{"formula": "MgSnPAs", "sg": "I212121", "xc": "PBEsol", "V/N [Å³ per atom]": 26.1}
{"formula": "LuSbO4", "sg": "I4_1/a", "xc": "PBEsol", "remark": "without LO-TO splitting", "top zone-centre optical mode [1/cm]": 711}
{"formula": "Y2CoWO6", "sg": "R-3", "case": "on the lattice of Y2CoCrO6", "xc": "HSEsol", "largest local spin magnetic moment μ_spin [Bohr magnetons]": 1.969}
{"formula": "ordered Cd0.25Hg0.75S", "sg": "R3m", "case": "+1.2% uniaxial strain along [11-20]", "xc": "Stillinger-Weber (force field)", "strain energy [meV atom⁻¹]": 0.862, "uniaxial stress σ (positive in tension) [GPa]": 0.915}
{"formula": "TlAuS2", "sg": "Cmcm", "xc": "HSE06", "mass density [g/cm3]": 6.272, "mean NN distance [Å]": 2.568, "unit cell dimension a [Å]": 4.958, "cell parameter along the b axis [Å]": 14.26, "c-axis length [Å]": 6.974, "average distance from the Tl site to its 8 nearest neighbors [Å]": 3.381}
{"formula": "GdAgS2", "sg": "I4_1md", "xc": "BEEF-vdW", "hole effective mass (harmonic mean over directions) [m_0]": 0.594, "largest local spin magnetic moment μ_spin [Bohr magnetons]": 6.721}
{"formula": "Y2WMoSi2C", "sg": "Cm", "case": "-2% uniaxial strain along [001]", "xc": "PET-OMAD-S (machine-learned potential)", "V/N [Å³ per atom]": 17.0}
{"formula": "AgIrS2", "sg": "P-3m1", "xc": "LDA", "remark": "doubtful: it relaxed to a cell whose proportions differ from the given one's by over 8%", "bulk modulus K [GPa]": 132}